Simulation summary

Task: estimate the optB86b-vdW on r2SCAN geometries result for platinum impurity atoms dissolved in WC [P-6m2] (rich limits from the elemental reference phases or the onset of spontaneous vacancy formation, neglecting secondary compound phases) (remark: the same calculation in r2SCAN missed its lab check).
Answer: equilibrium activation energy of diffusion by W vacancies, from its most stable site (W-rich) 9.70 eV and equilibrium activation energy of diffusion by W vacancies, from its most stable site (C-rich) 9.21 eV